Calculated properties

Formula; Symmetry; System; Functional; Remark; Result
polar orthorhombic (Pca2_1) Hf₀.₅Zr₀.₅O₂, Gd on 6.25% of cation sites, Si on 3.12% of cation sites, compensating O vacancies on 1.56% of O sites; -; stress-free, one quasi-random Zr15Hf14Gd2SiO63 cell, single domain, axis 1 the long one and 3 along the polarization as counted from fluorite; HSE06 hybrid DFT; not checked against measurements; "d33 -0.6 pm/V; d31 -2.3 pm/V; d32 -1.6 pm/V; d15 -0.1 pm/V; d24 9.4 pm/V; effective piezoelectric coefficient d33,f of a clamped film along c -1.74 pm/V"
amorphous indium-gallium oxide (1:5 In:Ga); -; "O atom (bonded to 1 In and 2 Ga; 3.22 Å from the defect) at interstitial H (charge -1; as a hydroxyl; nearest metals Ga at 2.5 Å, Ga at 2.5 Å, Ga at 2.6 Å, Ga at 2.6 Å and Ga at 2.9 Å)"; r2SCAN meta-GGA; "not checked against measurements; a learned potential made the glass; metals trap two of the electrons, and in HSE06 such forms are almost never as stable as charge +1; includes a lasting rearrangement of the glass; without the cell's charged background, about 0.2 eV higher per unit of positive charge; with the core hole its sign may differ"; "initial-state O 1s core-level binding energy shift relative to the O average in the defect-free film 0.40 eV; change in the atom's initial-state O 1s binding energy on introducing the defect 0.03 eV"
MgO; Fm-3m; Sc on Mg's site next to a vacancy of Mg, charge +2, spin 3/2, about C2v symmetry, nucleus: Sc with 6 O at 2.05 to 2.17 Å, part of the defect, 3.57 Å from the atom with the most spin; HSE06 hybrid DFT; -; "atomic spin population (Voronoi partitioning) -0.002 electrons; integrated d spin density inside the atomic PAW sphere -0.002 electrons"
beta-Ga₂O₃; C2/m; complex of Ge replacing Ga and Zn replacing Ga, in its lowest form at each charge; r2SCAN meta-GGA; not checked against measurements; "(+1/0) defect level above the top of the valence band 0.09 eV; pressure coefficient of ε(+1/0) − EV -4 meV/GPa; pressure derivative of the (+1/0) level depth below the conduction-band minimum 49 meV/GPa"